First-principles data

## SrLaZn2Si2 (strontium lanthanum zinc silicide) [P-3m1], (11-20) facet, thickness t = 4.2 Å
PET-OMat-S (machine-learned potential) results
γ_surf: 0.94 J/m²

## Ti2GaC (titanium gallium carbide) [R3m], (11-20) facet, thickness t = 7.6 Å
optB88-vdW results
remark: doubtful: it includes the strain energy of another functional's geometry
γ_surf: 2.53 J/m²

## NiCo2Se4 (nickel cobalt selenide) [C2/m], (010) facet, thickness t = 5.3 Å
optPBE-vdW results
remark: doubtful: it includes the strain energy of another functional's geometry
γ_surf: 0.68 J/m²

## Ta2Cr [I4/mmm], (001) surface, 14.5 Å film
DFT-HSE06 results
remark: doubtful: it includes the strain energy of another functional's geometry
γ_surf: 2.48 J/m²

## intermetallic Sc5Co4Cu (101) surface [P4/mmm], thickness t = 12.0 Å
DFT-r2SCAN results
γ_surf: 2.22 J/m²

## Pb2STe (11-20) surface [R3m], thickness t = 10.6 Å
HISS results
remark: doubtful: it includes the strain energy of another functional's geometry
γ_surf: 0.25 J/m²

## CaY5Se6 [C2/m], (010) surface, 12.1 Å film
DFT-r2SCAN results
γ_surf: 0.98 J/m²

## ZrNiGa [P-62m], (10-10) surface, 5.9 Å film
PET-MAD-S 1.6 (machine-learned potential) results
γ_surf: 2.29 J/m²

## LiZnPO4 [I-4], (100) surface, 4.7 Å film
DFT-PBEsol results
γ_surf: 0.65 J/m²

## intermetallic FePt2Zn (110) surface [P4/mmm], thickness t = 5.9 Å
SevenNet-0 (machine-learned potential) results
γ_surf: 1.14 J/m²

## intermetallic CaZn3Al (100) surface [I4mm], thickness t = 10.4 Å
DFT-HSE06 results
remark: doubtful: it includes the strain energy of another functional's geometry
γ_surf: 0.97 J/m²

## YTaN2O (010) surface [Pmc2_1], thickness t = 6.1 Å
AM05 results
remark: doubtful: it includes the strain energy of another functional's geometry
γ_surf: 0.74 J/m²

## LaCo2B2 (lanthanum cobalt boride) [I4/mmm], (100) facet, thickness t = 7.1 Å
DFT (LDA) results
γ_surf: 2.62 J/m²

## HfNb2Si2 (hafnium niobium silicide) [P4/mbm], (100) facet, thickness t = 3.4 Å
DFT-r2SCAN results
γ_surf: 2.81 J/m²

## Hg4ZnS5 (mercury zinc sulfide) [I-4m2], (100) facet, thickness t = 4.1 Å
SOGGA results
remark: doubtful: it includes the strain energy of another functional's geometry
γ_surf: 0.22 J/m²

## intermetallic NiCu2Al (100) surface [I4/mmm], thickness t = 3.5 Å
DFT-PBEsol results
γ_surf: 2.04 J/m²

## intermetallic SrAu3Sn2 (100) surface [C2/m], thickness t = 8.3 Å
PET-MAD-S 1.6 (machine-learned potential) results
γ_surf: 0.55 J/m²

## intermetallic Hf4MoPd3 (110) surface [P4/mmm], thickness t = 4.6 Å
HSE12s results
remark: doubtful: it includes the strain energy of another functional's geometry
γ_surf: 1.76 J/m²

## YGe (yttrium germanide) [I4_1/amd], (001) facet, thickness t = 5.3 Å
PET-MAD-S 1.6 (machine-learned potential) results
γ_surf: 1.04 J/m²

## pyrite-type PdN2 (001) surface, thickness t = 7.3 Å
HISS results
remark: doubtful: it includes the strain energy of another functional's geometry
γ_surf: -2.12 J/m²

## Y4Ga2N (yttrium gallium nitride) [I4/mmm], (001) facet, thickness t = 22.3 Å
r2SCAN+D3(BJ)+SOC results
remark: doubtful: it includes the strain energy of another functional's geometry
γ_surf: 0.92 J/m²

## Pt2GeSi [Pmc21], (010) surface, 12.0 Å film
DFT-HSE06 results
remark: doubtful: it includes the strain energy of another functional's geometry
γ_surf: 1.97 J/m²

## CsAuSe2S (001) surface [C2/c], thickness t = 7.0 Å
DFT-PBEsol results
γ_surf: 0.12 J/m²

## Mn2FeGa [F-43m], (110) surface, 8.0 Å film
DFT-r2SCAN results
remark: doubtful: it includes the strain energy of another functional's geometry
γ_surf: 1.82 J/m²

## intermetallic LaPdIn (10-10) surface [P-62m], thickness t = 13.1 Å
DFT-PBEsol results
γ_surf: 1.20 J/m²

## IrGe (iridium germanide) [Pnma], (100) facet, thickness t = 13.9 Å
DFT-r2SCAN results
γ_surf: 2.23 J/m²

## K2LaReN4 (potassium lanthanum rhenium nitride) [I-4], (100) facet, thickness t = 9.1 Å
DFT-PBEsol results
γ_surf: 0.50 J/m²

## KBiS2 (potassium bismuth sulfide) [P-3m1], (10-10) facet, thickness t = 3.5 Å
DFT-HSE06 results
remark: doubtful: it includes the strain energy of another functional's geometry
γ_surf: 0.51 J/m²

## Hf6CuTe2 (hafnium copper telluride) [P-62m], (10-10) facet, thickness t = 13.0 Å
DFT-PBEsol results
γ_surf: 1.46 J/m²

## Ag2Cr2TiSe6 (silver chromium titanium selenide) [P-31m], (10-10) facet, thickness t = 5.4 Å
DFT-PBEsol results
γ_surf: 0.64 J/m²

## MgAlB4 (magnesium aluminum boride) [P6/mmm], (11-20) facet, thickness t = 6.1 Å
DFT-PBEsol results
γ_surf: 2.68 J/m²

## Ni2Zn2Ge (nickel zinc germanide) [P-3m1], (10-10) facet, thickness t = 13.6 Å
DFT (LDA) results
remark: doubtful: it includes the strain energy of another functional's geometry
γ_surf: 1.97 J/m²